DFT results

DFT (LDA) run on Hf6Te7Se5 (Pm) finished: electronic density of states near the Fermi level (within about 0.4 eV) = 0.219 states/eV per atom
DFT (PBEsol) run on Cu2SnTe3 (Cm, No. 8), sulfur incorporated on the tellurium sublattice (next to 3 Cu and 1 Sn), 1/15 substitution finished: electronic density of states near the Fermi level (within about 0.4 eV) = 0.243 states/eV per atom
hybrid DFT (HSE06) run on TaW7 (Pm-3, No. 200), hafnium incorporated on the tantalum sublattice, 1/8 substitution (remark: doubtful) finished: electronic density of states near the Fermi level (within about 0.4 eV) = 0.420 states/eV per atom
AM05 run on BaCuLaO4 (I4mm, No. 107), cadmium incorporated on the copper sublattice, 1/5 substitution (remark: doubtful: the average over energy may be far from the value at the Fermi level itself, and can even change the other way) finished: electronic density of states near the Fermi level (within about 0.4 eV) = 0.310 states/eV per atom